Computed values

Task: estimate the a mean-field microkinetic model on r2SCAN+rVV10//rev-vdW-DF2 (worse than guessing on published processes) result for thermal ALD of RuSi on Ru/Si-terminated CsCl-type RuSi(110) from RuCl4, then SiH3N(CH3)2 (doses: 10 Pa for 2 s then 100 Pa for 10 s, with 5 s purges) (remark: this model missed its lab check; growth from the precursor alone may be false; some by-products' volatility is assumed; the precursor may be bound too weakly, as this method favours another spin; saturation is unsure, as dense layers rebuild the surface; self-limited growth, off the film's composition, with solid C favoured; the amount may depend on the film's assumed reach).
Answer: net GPC (Ru, 300 °C) 8.5 atoms/nm² and net GPC (Si, 300 °C) 13 atoms/nm²

Task: estimate the r2SCAN-D4//ωB97X-D3(BJ) result for gaseous IrO2(OH)2 (name: dihydroxodioxoiridium) (remark: not checked against measurements; the double hybrid and the other functionals disagree).
Answer: anion vertical electron detachment energy (VEDE) 4.42 eV

Task: estimate the PBEsol ΔSCF on r2SCAN+rVV10 geometries result for a surface Al atom (bonded to 6 Ni and 4 Al, and to O of the adsorbate; 0.1 Å above the adsorbate-free surface's top heavy atom) beside intact adsorbed H2O2 on bare NiAl(110) (coverage 1.08 per nm²) (remark: its lab check passed, but had no case like this; at best metastable, as a reacted form is lower).
Answer: XPS chemical shift of Al 2p3/2 from the substrate component 0.32 eV

Q: What does r2SCAN+rVV10 give for a 6-atom Nb cluster on bare TiN(100) (lowest form found, unreacted with the surface) (remark: this method missed its lab check; a larger cell may hold a lower, longer shape)?
A: The Eb = [n E_adatom/slab − E_cluster/slab − (n − 1) E_slab]/n is 2.18 eV, the detachment energy of one atom to an isolated adatom is 3.23 eV, the energy per atom above the bulk-metal reference is 1.35 eV, the average energy per atom needed to remove all atoms of the cluster from the surface to vacuum as free atoms is 5.41 eV, the reaction energy for dissociation into adsorbed fragments of 4 and 2 atoms is 2.41 eV and the reaction energy for dissociation into adsorbed fragments of 3 and 3 atoms is 4.22 eV.

Task: estimate the rev-vdW-DF2 result for AlH/RhAl(110) with mixed Al/Rh termination (remark: this method missed its lab check).
Answer: formation energy using bulk aluminum and the gas-phase H2 molecule as references -1.05 eV

Q: What does rev-vdW-DF2 give for titanium substituting for a single nickel atom 3.8 Å beneath the nickel-terminated (100) surface of delta-Ni2Si (b < a < c setting)?
A: The Ti z-coordinate relative to the top atoms of the clean slab (positive towards vacuum) is -3.49 Å, the Ti displacement from the ideal lattice site is 0.30 Å, the distance between Ti and the closest Si atom is 2.46 Å, the distance between Ti and the closest Ni atom is 2.51 Å, the net charge on titanium (Bader partitioning) is 1.19 e and the greatest distance moved by a host atom is 0.47 Å.

Q: What does r2SCAN give for the complex formed by an interstitial H atom and an interstitial H atom in zinc blende Si0.5Ge0.5 (ordered alloy, charge state 0)?
A: The average Bader charge of 2 Si atoms 2.4 Å from the defect center is 0.36 e, the average Bader charge of 2 Si atoms 2.5 Å from the defect center is 0.33 e, the average Bader charge of 6 Ge atoms 2.8 Å from the defect center is -0.32 e, the average Bader charge of 4 Si atoms 4.6 Å from the defect center is 0.35 e and the average Bader charge of 2 Ge atoms 4.8 Å from the defect center is -0.37 e.

Task: estimate the PBEsol ΔSCF on HSE06 geometries result for an O atom (bonded to 2 Si at 1.69 to 1.70 Å with an angle of 151°; 5.3 Å into the amorphous SiO2 from the interface) in a stack of SiO2 on (1-100)-oriented SiC (4H polytype) (remark: atoms' shifts narrowly missed their lab check; one small model of the interface).
Answer: O 1s XPS peak shift towards higher binding energy from the average position inside the amorphous SiO2 0.35 eV, initial-state O 1s CLS (vs. a-SiO2 interior average) 0.46 eV and final-state contribution to the O 1s core-level shift relative to the mean line inside the amorphous SiO2 -0.11 eV

Q: What does ωB97M-V//PBE0-D3(BJ) give for the gas-phase reaction MoCl2(OiPr)3 → MoCl(OiPr)3 + Cl?
A: The reaction enthalpy for bond cleavage at 298 K is 276.3 kJ mol⁻¹, the reaction Gibbs energy, ΔrG, at T = 298 K and p = 1 bar is 236 kJ mol⁻¹, the reaction Gibbs energy, ΔrG, at T = 500 K and p = 1 bar is 209 kJ mol⁻¹ and the reaction Gibbs energy, ΔrG, at T = 700 K and p = 1 bar is 182 kJ mol⁻¹.

Task: estimate the harmonic transition-state theory on optB88-vdW//rev-vdW-DF2 result for the reaction cyclo[CH(SiI)CHCHCHCH]* → (Cp)* + SiI* on Sc/Si-terminated ScSi(010) (axes c < a < b) (remark: the same calculation in rev-vdW-DF2 missed its lab check on barriers; the program warned about an electronic state; the path may rise further; a lower path, on which other bonds change too, may exist; the barrier may be far too high, as the path may not begin at the reactant's lowest pose; only an estimate, as no saddle converged).
Answer: log10 kb (s⁻¹ per site, unit coverages) at 300 °C -12.3

Task: estimate the HISS result for an interstitial Ti atom in GaN (spin magnetic moments of 0 and 1 μB in charge states +4 and +3, respectively) (remark: an unsure charge correction; such values missed their lab check).
Answer: vertical emission energy for radiative electron capture at charge state +4 2.49 eV, E_opt (vertical), electron photoionization to the conduction band from charge +3 4.06 eV and Franck-Condon photoionization energy for hole release from charge +4 1.57 eV

Q: What does rev-vdW-DF2//r2SCAN+rVV10 give for the reaction O-H* + MoO2Cl2 → O-MoO2Cl* + HCl at a full inhibitor layer of aniline (bound by aniline + OH* → C6H6N* + H2O; 4.2 per nm²) on amorphous HfO2 with 6.7 OH per nm² (1.19 nm² cell) (remark: not checked against measurements; an unconfirmed saddle; one patch of a glass that a learned potential made)?
A: The apparent activation energy relative to the separated reactants is 0.34 eV, the activation barrier from the adsorbed state is 0.69 eV and the transition-state energy difference between the inhibited and uninhibited surfaces (inhibited − uninhibited, each at its best site) is 1.14 eV.

Task: estimate the RPBE//r2SCAN+rVV10 result for the removal of one surface atom as AlH(g) on Al(100) + 25.1 H/nm² (adsorbed on the bare surface) (cell area 1.27 nm²) (remark: not checked against measurements; a rebuilt layer, which a real surface needn't reach; an upper bound).
Answer: energy cost of removal at the easiest site found, with any ligands abstracted from the surface 2.69 eV

Task: estimate the r2SCAN result for an In atom (bonded to 6 O; to 5 O without the defect; 2.71 Å from the defect) at interstitial H (charge -1; as a hydroxyl; nearest metals Zn at 2.6 Å, In at 2.7 Å, In at 2.7 Å, In at 2.8 Å and Zn at 3.0 Å) in amorphous In-Ga-Zn oxide (In:Ga:Zn = 2:1:2) (remark: not checked against measurements; a learned potential made the glass; metals trap two of the electrons, and in HSE06 such forms are almost never as stable as charge +1; includes a lasting rearrangement of the glass; without the cell's charged background, about 0.2 eV higher per unit of positive charge; with the core hole its sign may differ).
Answer: initial-state ΔBE(In 1s) vs. the In mean in the defect-free film -0.34 eV and initial-state In 1s core-level binding energy shift relative to the same atom in the defect-free structure -0.55 eV

Q: What does HSE06 + Boltzmann transport with a constant relaxation time give for kingstonite (Rh3S4) (C2/m) (r2SCAN structure, axes c < a < b) (remark: the same calculation in r2SCAN missed its lab check on Hall coefficients for a constant mean free path; the mean Hall coefficient's sign depends on the scattering that is assumed)?
A: The ordinary Hall coefficient R0 in the weak-field limit at 295 K, averaged over directions (negative for electron-like carriers) is -7.72 ×10⁻¹⁰ m³/C.

Task: estimate the r2SCAN+rVV10 result for the removal of one surface atom as AlBr3(g) on initially bare α-Al2O3(0001), after adsorbing 7.3 HBr per nm² (1.37 nm² cell) (remark: not checked against measurements; a rebuilt layer, which a real surface needn't reach; an upper bound).
Answer: energy cost of removal at the easiest site found, with any ligands abstracted from the surface 0.94 eV

Task: estimate the HSE06 result for Pd on Se's site in free-standing monolayer 2H-WSe2 (remark: a hybrid suits the metal reservoir poorly; not checked against measurements).
Answer: formation energy when neutral (from fcc Pd and solid Se) 2.27 eV

Task: estimate the r2SCAN-D4/SMD//B3LYP-D4 result for the aqueous oxidation of the Si-H bond of Si(OSiH3)(SiH3)2-H (a cluster model of silicon's native oxide) by HO2⁻ (3 additional explicit water molecules, 1 M etchant, stepwise oxidation) (remark: this method missed its lab check).
Answer: complexation free energy at 25 °C (reactant complex minus separated reactants) 21.4 kJ mol⁻¹, Gibbs energy of the addition intermediate at 25 °C measured from the isolated reactants -1.6 kJ mol⁻¹, free energy of the second transition state (formation of the H-O bond with cleavage of the Si-H and O-O bonds) with respect to the isolated reactants at 25 °C 7.4 kJ mol⁻¹ and relative Gibbs energy of the post-reaction complex (25 °C, separated reactants as zero) -445.9 kJ mol⁻¹

Task: estimate the r2SCAN+rVV10 result for the band of the Si-O stretch of OH bonded to Si (mixed with the motion of the slab's own bonds; the 3rd highest in wavenumber of 3 such; one mode per cell) at the reacting site after the step O-H* + Si(nPr)(OMe)3 → O-Si(nPr)(OMe)2* + MeOH on α-cristobalite SiO2(101) with a single-silanol density of 4.9 nm⁻² (simulation cell of 1.6 nm²) (remark: not checked against measurements; the product may have lower forms).
Answer: absolute IR intensity A per cell (E-field perpendicular to the surface) 29 km/mol

Task: estimate the rev-vdW-DF2 result for single Mo atom on suspended single-layer 1H-NbS2 with one V_S in the top face (adsorption from the upper side, 47 sheet atoms per supercell).
Answer: vacuum level on the atom's side minus Fermi level 5.80 eV

Task: estimate the transition-state theory on r2SCAN+rVV10 result for H2 adsorbed on bare TiC(100) (1.21 nm² cell, gas at 10 Pa) (remark: not checked against measurements).
Answer: log10 of the equilibrium fractional coverage by the intact molecule at 250 °C, ignoring reactions -8.3

Task: estimate the r2SCAN ΔSCF on r2SCAN+rVV10 geometries result for an O atom (bonded to H and C; donating an H bond to O) of intact adsorbed HCOOH on bare anatase TiO2(101) (coverage 0.86 per nm²).
Answer: O 1s core ionization energy (relative to the vacuum level of the surface with no adsorbate, calibrated using one experimental peak) 539.18 eV, XPS chemical shift of O 1s from the substrate component 3.60 eV, O 1s CLS in the initial-state approximation, relative to the substrate peak 1.48 eV and final-state contribution to the O 1s core-level shift relative to the substrate peak 2.12 eV

Q: What does HISS give for the complex formed by an interstitial H atom and C at a substitutional site in Si (spin magnetic moments of 0 and 1 μB in charge states +1 and 0, respectively) (remark: such values missed their lab check)?
A: The vertical emission energy for radiative electron capture at charge state +1 is 0.98 eV, the E_opt (vertical), electron photoionization to the conduction band from charge 0 is 1.20 eV, the vertical emission energy for recombination of a valence band hole with the defect in charge state 0 is 0.22 eV and the Franck-Condon photoionization energy for hole release from charge +1 is 0.44 eV.

Q: What does HSE06+rVV10 on r2SCAN+rVV10 geometries give for one Mg atom on a free-standing octahedral (1T) SnS2 monolayer missing one S atom from its upper face (remark: not checked against measurements; a lower state that displaces an atom of the sheet isn't counted)?
A: The ΔE‡ for passage through the sheet from the most stable site is 2.30 eV.

Q: What does r2SCAN on r2SCAN+rVV10 geometries give for the reaction Si-C + H2O → Si-OH + H-C of one molecule with one Si-C bond in SiOCN glass (H atomic fraction 11%, model stoichiometry Si40O40N18C10H14) (at a single typical bond 1.88 Å long, where the attacked Si has 2 Si–O, 1 Si–N and 1 Si–C bonds and the leaving C has 2 C–H and 2 C–Si bonds, the reacting one at 106°, 106° and 129° to the others) (remark: the same calculation in r2SCAN+rVV10 missed its lab check on reaction energies; the glass is a bond-switching model)?
A: The ΔE_rxn (vs. free molecule + empty glass, negative = favourable) is 0.28 eV.

Task: estimate the ωB97X-D3(BJ) result for the gas-phase protolysis ZnCl2 + HI → ZnClI + HCl.
Answer: entropy change of the reaction at 298 K and 1 bar 3.7 J/(mol K) and zero-point energy correction to the reaction enthalpy 2.3 kJ mol⁻¹

Q: What does HSE06 ΔSCF on r2SCAN+rVV10 geometries give for a surface O atom (bonded to H and In, and to Al of the adsorbate; donating an H bond to O; 0.1 Å above the adsorbate-free surface's top heavy atom) beside the adsorbed product of the step O-AlCl2* + H2O → O-AlCl(OH)* + HCl (earlier: AlCl3 monomer binds at O-H and loses Cl as HCl) on amorphous InGaZnO4 with 6.9 OH per nm² (coverage 0.86 per nm²) (remark: its lab check passed, but had no case like this; one small patch, and a learned potential made the glass; the surface is metastable, as it has a lower form; the product may have lower forms)?
A: The O 1s core ionization energy (relative to the vacuum level of the surface with no adsorbate, calibrated using one experimental peak) is 536.45 eV and the XPS chemical shift of O 1s from the substrate component is 1.92 eV.

Q: What does PBEsol give for Hf0.5Zr0.5O2:(Sc,Ta) in the polar Pca2₁ phase, on 6.25% and 6.25% of cation sites respectively (zero stress, single Hf14Zr14Sc2Ta2O64 SQS, single domain, axis 1 ∥ long axis, axis 3 ∥ P (fluorite reference)) (remark: not checked against measurements)?
A: The elastic tensor component C11 is 371 GPa, the elastic tensor component C22 is 384 GPa, the elastic tensor component C33 is 373 GPa, the elastic tensor component C23 is 127 GPa, the elastic tensor component C13 is 111 GPa and the elastic tensor component C12 is 145 GPa.

Task: estimate the r2SCAN + Landauer transport result for the Σ49 (853)[-111] symmetric tilt grain boundary in fcc Cu (remark: this method missed its lab check).
Answer: ASR (area-specific resistance) 0.164 fΩ m², mean electron reflectivity 15.8 % and Landauer G/A 0.9584 ×10¹⁵ S/m²

Task: estimate the G0W0 from r2SCAN + r2SCAN relaxation energies result for interstitial P in HfZrO4 (P21) (an ordered alloy) (remark: a lower state may be missing; the guest may have taken a host atom's site; the host's gap may be too narrow; not converged with the cell's size; not checked against measurements).
Answer: transition level (-/3-) above Ev 4.10 eV

Task: estimate the r2SCAN-D4//ωB97X-D3(BJ) result for the electron-induced heterolytic dissociation HfF4(AsH3) → HfF4⁻ + AsH3⁺ in the gas phase (remark: not checked against measurements).
Answer: 0 K thermochemical limit for the reaction 9.59 eV

Q: What does ωB97X-D3(BJ) give for gaseous SnCl3(OAc) (name: (acetato)trichlorotin)?
A: The θ_min(Cl–Sn–O) is 90 degrees, the largest ∠Cl–Sn–O is 154 degrees and the ∠O–Sn–O is 60 degrees.